First-principles data

When orthorhombic Bi4O4TeS (Cmmm) is calculated with r2SCAN, the mass per unit volume is 9.171 g/cc, the mean nearest-neighbour distance is 2.529 Å, the a-axis lattice constant is 5.549 Å, the lattice parameter b is 12.46 Å, the cell length c is 5.550 Å and the average bond length from S to its 20 closest atoms is 3.593 Å.